Simulation summary

| Crystal | Space group | Case | Method | Remark | Result |
|---|---|---|---|---|---|
| NiV2O10P2 | P2_1/c, No. 14 | - | r2SCAN+U | - | maximum magnetic moment on an individual atom 1.70 μB; saturation magnetisation μ_0M_s 0.00 T; lowest energy among non-FM spin configurations, referenced to FM -2 meV per magnetic atom |
| SnAu2BaS4 | I222, No. 23 | - | DFT (r2SCAN) | - | K0 31 GPa |
| BiTeI | P-3m1 | - | rev-vdW-DF2 | - | calculated minimum direct band gap 0.74 eV |
| CuY2TlO4 | P-3m1, No. 164 | - | HSEsol | - | calculated band gap Eg 1.78 eV |
| ScInAl2O6 | Pmc21 | - | DFT (r2SCAN) | - | modulus of rigidity 122 GPa; Young's modulus 311 GPa |
| Rh7Ca4As6 | Im-3m, No. 229 | - | DFT (r2SCAN) | - | net magnetization 0.00 μ_B/atom |
| Al2Sc3N2 | I4/mmm, No. 139 | - | DFT (r2SCAN) | - | K0 129 GPa |
| GaMo4Ta | Cmmm, No. 65 | - | DFT (r2SCAN) | - | volume per atom 15.8 Å³ per atom |
| C15 Pt2La | - | - | DFT (r2SCAN) | - | theoretical density 14.68 g/cm^3; decomposition energy ΔEd (compound minus competing phases) 10 meV atom⁻¹; E_coh 6.25 eV per atom; N(EF) 0.30 per eV per atom |
| Co3As2O6 | Pbam | - | r2SCAN+U | - | heat of formation -1.35 eV per atom |
| ReLaBa2O6 | P-1, No. 2 | - | DFT (r2SCAN) | the magnetic order is undecided | net magnetization 0.00 μ_B/atom |
| Nb2LiNaTe4 | Pnnm, No. 58 | (010)-oriented surface | r2SCAN+rVV10 | - | E_vac − E_VBM 1.84 eV |
| AgCO3 | Cmcm, No. 63 | (110)-oriented surface | DFT (r2SCAN) | - | E_vac − E_VBM 6.70 eV |
| BeZn2Rb2Se4 | Ibam, No. 72 | - | hybrid DFT (HSE06) | - | volume per atom 26.0 Å³ per atom |
| HgPt2Fe | P4/mmm, No. 123 | - | DFT (r2SCAN) | - | theoretical density 16.83 g/cm^3; decomposition energy ΔEd (compound minus competing phases) 65 meV atom⁻¹; E_coh 4.32 eV per atom; N(EF) 0.36 per eV per atom |
| Zr6In2N3S6 | R-3, No. 148 | - | DFT (r2SCAN) | - | heat of formation -1.59 eV per atom |
| Bi10YPbOSe8 | Cm, No. 8 | - | r2SCAN+rVV10 | - | volume per atom 29.8 Å³ per atom |
| Zr2Sc5CsTe12 | C2/m, No. 12 | - | r2SCAN+rVV10 | - | net magnetization 0.00 μ_B/atom |
| Sn2Rh | I4/mcm, No. 140 | (211)-oriented surface | DFT (r2SCAN) | - | specific surface energy 0.91 J/m² |
| Th2Zn6Y2O6S7 | P-4m2, No. 115 | - | DFT (r2SCAN) | - | net magnetization 0.00 μ_B/atom |
| Nb2La5O12 | C2/m, No. 12 | - | hybrid DFT (HSE06) | - | calculated minimum direct band gap 1.87 eV |
| CaNaSbO4 | Pnma, No. 62 | - | DFT (r2SCAN) | - | self-trapped hole (STH) level above Ev 1.85 eV; self-trapped hole (STH) binding energy 0.67 eV |
| Ba2CaB2N4 | P21/c | (100) surface | r2SCAN+rVV10 | may be polar | specific surface energy 0.81 J/m² |
| V2Sc3C4 | R-3m, No. 166 | - | DFT (r2SCAN) | - | K0 145 GPa |
| Zn3Al4O9 | P-1 | - | hybrid DFT (HSE06) | - | calculated minimum direct band gap 5.18 eV; theoretical density 4.91 g/cm^3; decomposition energy ΔEd (compound minus competing phases) 70 meV atom⁻¹ |
| hexagonal strontium nickelate | - | - | hybrid DFT (HSE06) | - | calculated minimum direct band gap 3.21 eV |
| TaHfLaBaO4N2 | Cmc2_1, No. 36 | - | r2SCAN+rVV10 | - | heat of formation -2.88 eV per atom |
| Mg2Cd2Te3Se | C2 | - | r2SCAN+rVV10 | - | calculated band gap Eg 1.96 eV |
| ZrScN2 | I4_1/amd, No. 141 | - | DFT (r2SCAN) | - | net magnetization 0.00 μ_B/atom |
| SnCo2Ti2Sb | P-4m2, No. 115 | - | DFT (r2SCAN) | - | heat of formation -0.46 eV per atom |
| Hf12Re5Os4Au5 | P4/mmm | - | DFT (r2SCAN) | - | theoretical density 17.40 g/cm^3; decomposition energy ΔEd (compound minus competing phases) 14 meV atom⁻¹; E_coh 6.88 eV per atom; N(EF) 0.47 per eV per atom |
| Ta2MnCu3K6Se4S8 | Fddd, No. 70 | (011)-oriented surface | DFT (r2SCAN) | - | specific surface energy 0.16 J/m² |